Calculated properties

Calculations on hexagonal cadmium sulfide with PBE yield a GH of 17.46 GPa, a Young's modulus E in the Hill approximation of 47.29 GPa, a C11 of 79.00 GPa, a C12 of 45.26 GPa and a C13 of 37.95 GPa. In experiments on it, the shear modulus is 15 GPa (hexagonal, 293 K, polycrystal average from single-crystal data), the Young's modulus is 45 GPa, the C11 is 84.31 GPa (wurtzite, single crystal, 300 K, adiabatic), the C12 is 58.1 GPa (wurtzite, 300 K) and the C13 is 47.9 GPa (hexagonal, single crystal, 293 K, ultrasonic). Calculations on Al2SnO5 (space group P-1) with PBE yield a largest O–ligand distance in the first coordination shell of 2.009 Å. With SevenNet-0+D3(BJ) (machine-learned potential), we obtain for ScB₇N₈ (space group Cm) (+3% strain applied along the [010] axis) an average volume per atom of 9.4 Å^3/atom. Calculations on Ga4AlAs4Sb (space group Imm2) (-2.4% uniaxial strain along [001]) with PBE yield a largest Sb–ligand distance in the first coordination shell of 2.621 Å and a mean lateral strain ε_lat of 0.757 %.